DFT results

Rh2Zn3Ga2 (C2/m) by r²SCAN => electron occupation of the 4p subshell per gallium atom 2.5, centroid of the occupied Ga 4p PDOS (EF = 0) -4.19 eV
Y4ZnPTe2 (P2/m) by r²SCAN+rVV10 => centroid of the occupied Te 5s PDOS (EF = 0) -12.18 eV, electron occupation of the 5p subshell per tellurium atom 4.5, centroid of the occupied Te 5p PDOS (EF = 0) -3.80 eV
PbFeIO6 (P312) by r²SCAN => theoretical energy gap 1.3 eV
Li3CoFeO5 (C2/m) by r²SCAN+U => effective mass of electrons 4.40 mₑ
ZnSiP (Cm) by r²SCAN+rVV10 => 450 nm reflectance 40 %, 550 nm reflectance 35 %, 633 nm reflectance 35 %, 650 nm reflectance 35 %
PrFeSi (P4/nmm) by r²SCAN => Vzz(Fe) -0.72 ×10²¹ V/m², asymmetry parameter η of the Fe EFG tensor 0.13, Vzz(Si) 0.95 ×10²¹ V/m², asymmetry parameter η of the Si EFG tensor 0.15
Ca4SnTe5 (I4/mmm) by r²SCAN+rVV10 => elastic constant C11 78.2 GPa, elastic constant C12 37.8 GPa, elastic constant C13 12.5 GPa, elastic constant C33 101 GPa, elastic constant C44 18.0 GPa, elastic constant C66 46.2 GPa
LaNbO3(TeO3) (P-1) by r²SCAN => elastic constant C44 38.4 GPa, elastic constant C55 34.0 GPa, elastic constant C66 38.5 GPa, elastic constant C14 5.7 GPa, elastic constant C15 2.7 GPa, elastic constant C16 -7.5 GPa
AgGaTeS (Cc) by r²SCAN+rVV10 => Vzz(Te) -31.2 ×10²¹ V/m², asymmetry parameter η of the Te EFG tensor 0.67, Vzz(S) 7.33 ×10²¹ V/m², asymmetry parameter η of the S EFG tensor 1, modulus of the sulfur nuclear quadrupole coupling e²Qq/h 12.3 MHz, S NQR frequency ν_NQR (highest line) 7.10 MHz
Ba2PdAuSb2 (P-6m2) by r²SCAN+rVV10 => ħω_p (intraband, unscreened) 3.21 eV, lowest principal unscreened plasma frequency 0.21 eV, lowest plasmon energy ħω_pl 11.13 eV, interband absorption edge 0.40 eV, total solar absorptance of an opaque surface 58 %, light transmittance τv of a 10 nm layer 43 %
NaVO(PO4) (P21/c) by r²SCAN+U => formation enthalpy -2.6 eV per atom
Y4Pt2In5 (P2/m) by r²SCAN => electron occupation of the 4d subshell per yttrium atom 2.0, centroid of the occupied Y 4d PDOS (EF = 0) -2.46 eV, electron occupation of the 5d subshell per platinum atom 9.0, centroid of the occupied Pt 5d PDOS (EF = 0) -3.60 eV, electron occupation of the 5s subshell per indium atom 1.1, centroid of the occupied In 5s PDOS (EF = 0) -5.60 eV
LaSiF (Cmcm) by r²SCAN => optical absorption per unit volume of a small spherical particle in water between 400 and 700 nm 15 μm²/μm³, optical absorption per unit volume of a small spherical particle in water between 700 and 1350 nm 2.9 μm²/μm³
Ba2Ag3BiSb4 (P-4m2) by r²SCAN+rVV10 => 450 nm reflectance 50 %, 550 nm reflectance 52 %, 633 nm reflectance 49 %, 650 nm reflectance 48 %
La2Ir5Si4 (Fmmm) by r²SCAN => electronic density of states N(EF) with SO coupling 0.44 per eV per atom, cohesion energy calculated with SO coupling 6.26 eV per atom
Sc5Pd4Au (P4/mmm) by r²SCAN (remark: metallic, and in good metals electrons carry most of the heat) => B/G ratio 3.09, longitudinal elastic wave velocity (vl) 4.72 km/s, vt 2.24 km/s, average elastic wave velocity vm 2.53 km/s, characteristic Debye temperature Θ 286 K, theoretical minimum κL 0.74 W/m·K